RPBE at r2SCAN's lattice gives the complex formed by a N dopant on an O site and an Al dopant on a La site in hexagonal lanthanum sesquioxide (P-3m1) (charge -1, at a 4-fold site of O, C1 but nearly Cs symmetry, local vibrational mode: the highest of 4, shared by the defect's Al and N) (remark: its lab check passed, but had no case like this) a wave number within the harmonic approximation of 688 cm^-1.
rev-vdW-DF2 gives the band of the skeletal bend at C bonded to Al and O (mixed with the skeletal bend at Al bonded to 9 Al and C; one mode per cell) at the reacting site after the step Ru(dmbd)(CO)3 → Ru(dmbd)(CO)2* + CO* (dmbd = 2,3-dimethylbutadiene) on adsorbate-free Al(111) (lateral cell size 1.1 nm²) (remark: such values missed their lab check in r2SCAN+rVV10; the product may have lower forms) a wave number (harmonic) of 283 cm^-1.
GGA-PBEsol gives the band of the bend of CH bonded to two C and Ru (the 4th highest in wavenumber of 4 such; 6 modes per cell) at the reacting site after the step O-H* + Ru(EtCp)(dmpd) → O-Ru(EtCp)* + Hdmpd (dmpd = 2,4-dimethylpentadienyl) on hydroxylated (-111)-oriented monoclinic HfO2 surface with 2.3 × 10¹⁴ terminal and 2.3 × 10¹⁴ bridging OH per cm² (lateral cell size 1.3 nm²) (remark: such values missed their lab check in r2SCAN+rVV10; the product may have lower forms) a mean harmonic wavenumber weighted by IR intensity of 842 cm^-1.
RPBE at r2SCAN's lattice predicts that the complex formed by a N monovacancy and a B dopant on an Al site in wurtzite aluminium nitride (P6_3mc) (charge +3, Cs symmetry, local vibrational mode: the 2nd highest of 2) (remark: may lie within the host's longitudinal optical band) has a wave number within the harmonic approximation of 965 cm^-1.
r2SCAN+rVV10 gives the band of the torsion of OH bonded to Si (mixed with the bend of SeH bonded to Hf; one mode per cell) at the reacting site after the step O-HfCl3* + H2Se → O-HfCl2(SeH)* + HCl (earlier: HfCl4 binds at O-H and loses Cl as HCl) on α-cristobalite SiO2(101) slab bearing 4.9 single silanols (≡Si-OH) per square nanometer of surface (lateral cell size 1.6 nm²) (remark: such values missed their lab check in r2SCAN+rVV10; the product may have lower forms; less sure, as it couples to atoms that were held) a wave number (harmonic) of 596 cm^-1 and a ν̃_harm with H replaced by ²H of 427 cm^-1.
GGA-PBEsol predicts that the band of the symmetric B-H stretch of BH2 bonded to two Ge (one mode per cell) at the reacting site after the step BH3(g) → BH2* + H* (at the two atoms of one dimer (bare Ge and bare Ge)) on clean Ge(001)-(2×1) surface (lateral cell size 2.6 nm²) (remark: other bonds also changed, which the equation doesn't show; the product may have lower forms) has a wave number (harmonic) of 2432 cm^-1.
HSE06 at r2SCAN's lattice predicts that B on Ge's site in α-quartz GeO2 (P3121) (charge -1, C2 symmetry, local vibrational mode: the 2nd highest of 4, in a phonon gap) (remark: its lab check passed, but had no case like this) has a wave number within the harmonic approximation of 804 cm^-1.
rev-vdW-DF2 predicts that the band of the bend of OH bonded to Ga and In (the lower in wavenumber of 2 such; one mode per cell) at the reacting site before the step O-GaMe2* + H2O → O-GaMe(OH)* + CH4 (earlier: GaMe3 binds at O-H and loses Me as CH4) on amorphous InGaZnO4 surface with 6.9 OH groups per nm² (lateral cell size 1.2 nm²) (remark: such values missed their lab check in r2SCAN+rVV10; one small patch, and a learned potential made the glass) has a wave number (harmonic) of 774 cm^-1.
rev-vdW-DF2 gives the band of the bend of CH bonded to two C and Ru (mixed with the C-C stretch of CH bonded to two C and Ru; the 4th highest in wavenumber of 7 such; one mode per cell) at the reacting site after the step RuCp2 → C10H9Ru* + H* (RuCp2 dissociates at a C-H bond of a ring) on Ir(111) + 1/4 ML O (fcc hollows, 2×2) (lateral cell size 1.0 nm²) (remark: such values missed their lab check in r2SCAN+rVV10; the product may have lower forms) a wave number (harmonic) of 1165 cm^-1.
GGA-PBEsol gives the band of the antisymmetric Co-C stretch of CH bonded to two C and Co (2 modes per cell) at the reacting site after the step CoCp(CO)2 → Co(C5H5)(CO)* + CO* on adsorbate-free Rh(111) (lateral cell size 1.0 nm²) (remark: such values missed their lab check in r2SCAN+rVV10; the product may have lower forms) a mean harmonic wavenumber weighted by IR intensity of 368 cm^-1.
r2SCAN+rVV10 gives the band of the Si-C stretch of CH3 bonded to Si (one mode per cell) at the reacting site after the step SiH3CH3(g) → SiH3* + CH3* (at two bonded surface atoms (bare Si and bare Si)) on Si(110) slab with H atoms on the remaining surface sites (lateral cell size 1.3 nm²) (remark: the product may have lower forms) a wave number (harmonic) of 684 cm^-1 and a ν̃_harm with H replaced by ²H of 634 cm^-1.
r2SCAN+rVV10 gives the band of the wag of NH2 bonded to two Ru (2 modes per cell) at the reacting site after the step N2H4 → NH2* + NH2* (N2H4 dissociates at its N-N bond) on bare Ru(0001) (1.0 nm² cell) (remark: such values missed their lab check in r2SCAN+rVV10; the product may have lower forms) a mean harmonic wavenumber weighted by IR intensity of 701 cm^-1 and a ν̃_harm with H replaced by ²H of 540 cm^-1.